Computed values

Ga7AlAs8 (F-43m), Cd on Al's site, an ordered alloy, with the pure elements as reservoirs by HSE06 hybrid DFT (remark: not checked against measurements) -> formation energy with Fermi level in mid gap 1.34 eV, most stable charge with Fermi level in mid gap -1 e, formation energy with Fermi level at valence band top (charge 0) 1.96 eV, formation energy with Fermi level at valence band top (charge -1) 2.09 eV
saddle point for the gas-phase Sn(CH3)3I + HI → Sn(CH3)2I2 + CH4 protonolysis reaction, singlet PES by ωB97X-D3(BJ) -> H-C distance (forming bond) 1.44 Å, H-C Mayer bond order (forming bond) 0.32
a-In-Ga-O (cation ratio In:Ga = 2:1), O atom (bonded to 2 In and 1 Ga at 1.87 to 2.29 Å), defect-free quenched configuration #8 by LAK on r2SCAN geometries (remark: such values missed their lab check; a learned potential made the glass) -> quadrupole coupling C_Q of ¹⁷O 4.11 MHz
Si(100)-(2×1), with one H on each dimer atom, band of the bend of CH bonded to two C and Hf (mixed with the C-C stretch of CH bonded to two C and Hf; the 2nd highest in wavenumber of 6 such; 3 modes per cell) at the reacting site after the step Si-H* + Hf(MeCp)2Me(OMe) → Si-Hf(MeCp)2(OMe)* + CH4, 1.2 nm² cell by rev-vdW-DF2 (remark: the product may have lower forms) -> harmonic wavenumber (intensity-weighted mean) 1217 cm-1